First-principles data

Formula; Symmetry; Theory; Computed bandgap [eV]; measured
CuAuI2; C2/m; r2SCAN+rVV10; 1.49; -
Ga2SiBr6; P-1; r2SCAN+D4; 3.56; -
CePt intermetallic; Pm-3m; PBE; 0.00; CePt (CrB type, Cmcm): band gap = 0 eV (a metal, no gap)
europium manganese arsenide (EuMn2As2); P-3m1; r2SCAN; 0.00; -
iron mononitride; F-43m; r2SCAN; 0.12; -
Sr13Ni2Zn4 intermetallic; Immm; r2SCAN; 0.00; -
sodium lithium telluride (NaLiTe); F-43m; HSE06; 3.35; -
lithium tantalum sulfide (Li3TaS4); P-43m; r2SCAN+rVV10; 3.50; -
Ce2GdTh5; I4mm; r2SCAN; 0.00; -
ordered NaBr0.25Cl0.75; Pm-3m; r2SCAN0; 7.38; -
rubidium lead trifluoride; Pnma; HSE06; 5.17; -
TaWB2O8; I-4m2; HSE06; 2.43; -